Computed values

InScPt<sub>2</sub>Ga<sub>2</sub> intermetallic in P-3m1, no. 164 by r²SCAN-L => formation energy per atom -0.72 eV/atom
AuHSe in P-1, no. 2 by rev-vdW-DF2 => bulk modulus K 14 GPa
C<sub>24</sub>H<sub>12</sub> in P2<sub>1</sub>/c, no. 14 by rVV10 => lowest zone-center optical phonon frequency (negative if imaginary) 38.81 cm-1
CsMnBr3 in Pm-3m, on the lattice of CsMnCl3 by r2SCAN meta-GGA => electron effective mass m* 0.77 m_0